Compound; Case; Functional; Remark; Result
wurtzite GaN; titanium-for-gallium substitution (TiGa), charge +1, atom: N with 1 Ti at 1.93 Å and 3 Ga at 1.99 Å, 1.9 Å from the defect; r²SCAN; -; "N Bader charge q (ground state) -1.60 e; Bader charge difference Δq of N (defective minus pristine crystal) 0.01 e"
clean TiN(100); N atom (bonded to H and 2 C, and to Ti of the surface) of intact adsorbed HNMe2, adsorption density 0.86 nm⁻²; r2SCAN on r2SCAN+rVV10 geometries; the hole is probably overscreened in this small cell; "Bader atomic charge q(N) in the core-hole final state, hole charge counted -1.28 e; ΔN_Bader of the adsorbate (core-hole state minus ground state, overestimates charge transfer) 0.59"
β-Si3N4; interstitial oxygen atom next to a boron-for-silicon substitution (O_i–B_Si), net charge -1 e; r²SCAN; -; "atoms-in-molecules (AIM) charge of one nitrogen atom 2.7 Å from the defect's center -2.26 e; avg. Bader charge (2 N sites, 2.8 Å from defect center) -2.30 e; atoms-in-molecules (AIM) charge of one silicon atom 3.0 Å from the defect's center 3.08 e; atoms-in-molecules (AIM) charge of one silicon atom 3.3 Å from the defect's center 3.08 e; atoms-in-molecules (AIM) charge of one nitrogen atom 3.5 Å from the defect's center -2.30 e; atoms-in-molecules (AIM) charge of one silicon atom 3.7 Å from the defect's center 3.08 e"
bare hexagonal La2O3(0001); "N atom (in C6H18HfN3; bonded to 2 C and Hf; one of 2 alike) of the adsorbed product of the step Hf(NMe2)4 → Hf(NMe2)3* + NMe2*, coverage 0.83 per nm²"; r2SCAN on r2SCAN+rVV10 geometries; the product may have lower forms; "ground-state QTAIM charge of N -1.29 e; spread of the N 1s initial-state shifts across like atoms (highest minus lowest) 0.26 eV"